Computed values

At the r²SCAN+rVV10 level, PaBi<sub>2</sub>Cs<sub>2</sub>S<sub>6</sub> (space group C2/m, monoclinic) shows a density of states effective mass for electrons of 2.0 m_0, a conduction band effective density of states N<sub>c</sub> at 300 K of 7.3e+19 cm^-3, a separation between the lowest conduction band and the next one of the same spin of 0.12 eV, an energy of the opposite-spin conduction band minimum above the CBM of 0.03 eV, a hole DOS effective mass of 18 m_0 and a N<sub>v</sub> at 300 K of 1.9e+21 cm^-3.
According to r²SCAN shifted to the HSE06 gap, TbSeO<sub>3</sub>F (space group P2<sub>1</sub>/m, monoclinic) has a refractive index n (λ → ∞) of 1.70, an ε<sub>∞</sub> of 2.88, a refractive index at 589 nm of 1.72, a Δn(λ → ∞) of 0.180, a birefringence value (Δn) at λ = 589 nm of 0.194 and an Abbe number (ν<sub>d</sub>) of 44.